Formula & Symmetry & Method & Result \\
\hline
CdBaSbI & R-3m, No. 166 & r²SCAN+rVV10 & Bader partial charge averaged over Ba sites 1.40 e; Bader partial charge averaged over Cd sites 0.35 e; Bader partial charge averaged over Sb sites -1.02 e; Bader partial charge averaged over I sites -0.74 e \\
Tb2CuGe6 & Amm2 & r2SCAN meta-GGA & Bader partial charge averaged over Tb sites 1.52 e; Bader partial charge averaged over Cu sites -0.38 e; Bader partial charge averaged over Ge sites -0.44 e \\
AuPtSc$_2$ & Amm2, No. 38 & r2SCAN meta-GGA & Bader partial charge averaged over Sc sites 1.66 e; Bader partial charge averaged over Pt sites -1.77 e; Bader partial charge averaged over Au sites -1.55 e \\
MoW$_4$Cu$_5$Sr$_{10}$O$_{30}$ & I4/m, No. 87 & r²SCAN+U & Bader partial charge averaged over Sr sites 1.65 e; Bader partial charge averaged over Cu sites 1.28 e; Bader partial charge averaged over W sites 3.16 e; Bader partial charge averaged over Mo sites 2.88 e; Bader partial charge averaged over O sites -1.28 e \\
Zr3FeZn2 & P4/mmm & r2SCAN meta-GGA & Bader partial charge averaged over Zr sites 1.18 e; Bader partial charge averaged over Fe sites -1.33 e; Bader partial charge averaged over Zn sites -1.10 e \\
La4Ru2Pt & Cc & r2SCAN meta-GGA & Bader partial charge averaged over La sites 1.19 e; Bader partial charge averaged over Ru sites -1.58 e; Bader partial charge averaged over Pt sites -1.61 e \\
Bi$_2$Ba$_5$O$_{10}$ & Cc, No. 9 & r2SCAN meta-GGA & Bader partial charge averaged over Ba sites 1.58 e; Bader partial charge averaged over Bi sites 2.48 e; Bader partial charge averaged over O sites -1.28 e \\
MnMgF$_5$ & P2$_1$/c, No. 14 & r²SCAN+U & Bader partial charge averaged over Mg sites 1.81 e; Bader partial charge averaged over Mn sites 2.07 e; Bader partial charge averaged over F sites -0.78 e \\
Co$_3$Cu$_3$Te$_2$O$_{16}$ & P1, No. 1 & r²SCAN+U & Bader partial charge averaged over Cu sites 1.47 e; Bader partial charge averaged over Co sites 1.56 e; Bader partial charge averaged over Te sites 3.36 e; Bader partial charge averaged over O sites -0.99 e \\
Sn$_6$PTe$_3$Se$_2$ & C2/m, No. 12 & r²SCAN+rVV10 & Bader partial charge averaged over Sn sites 0.79 e; Bader partial charge averaged over P sites -0.99 e; Bader partial charge averaged over Te sites -0.66 e; Bader partial charge averaged over Se sites -0.87 e \\
ZrOSCl6 & P21/c & r²SCAN+rVV10 & Bader partial charge averaged over Zr sites 2.46 e; Bader partial charge averaged over O sites -1.33 e; Bader partial charge averaged over S sites 1.73 e; Bader partial charge averaged over Cl sites -0.48 e \\
SnAl$_2$Ag$_2$S$_6$ & C2/m, No. 12 & r2SCAN meta-GGA & Bader partial charge averaged over Ag sites 0.41 e; Bader partial charge averaged over Al sites 2.36 e; Bader partial charge averaged over Sn sites 1.73 e; Bader partial charge averaged over S sites -1.21 e \\